Simulation summary

- HfO₂:Lu (Pca2₁, 6.25% cation-site substitution, 1.56% of O sites vacant for charge balance), fully relaxed Hf₃₀Lu₂O₆₃ supercell, one special quasi-random structure: r2SCAN (remark: not checked against measurements) Hill bulk modulus 216 GPa, Hill shear modulus 109 GPa
- bare TiN(100) versus amorphous Si3N4 with 4.3 NH2 and 4.3 NH per nm², initial uptake of bis(cyclopentadienyl)ruthenium after the inhibitor acetylacetone (enol) (100 Pa; a full layer wherever it stays), precursor at 10 Pa: transition-state theory on rev-vdW-DF2//r²SCAN+rVV10 (no better than guessing on published processes) (remark: this method missed its lab check on sticking probabilities; first steps on ideal surfaces, not a film's selectivity; one patch of a glass that a learned potential made; the slab has a lower form; this approach missed its lab check on selectivity; uptake on TiN(100) may be too low) log10 of the uptake rate on TiN(100) over that on Si3N4 (150 °C) -40.2, log10 of the uptake rate on TiN(100) over that on Si3N4 (250 °C) -32.3, log10 of the uptake rate on TiN(100) over that on Si3N4 (350 °C) -26.9
- monoclinic HZO (HfZrO₄) (space group P2₁), carbon substitutional on oxygen (C_O), ordered alloy, 2a site coordinated by 2 Zr, 2 Hf and 4 O at an average distance of 2.38 Å: HSE06 (remark: this charge state isn't settled) distance from the C atom to its nearest neighbour, O (charge +1) 1.42 Å, displacement of the C atom from the lattice site (charge +1) 0.45 Å, distance from the C atom to its nearest neighbour, Zr (charge -2) 2.06 Å, displacement of the C atom from the lattice site (charge -2) 0.04 Å
- gaseous InMe2(NEtMe), name: (ethylmethylamido)dimethylindium: ωB97M-V without VV10//ωB97X-D3(BJ) (remark: not checked against measurements) mean static electronic polarizability 16.7 Å³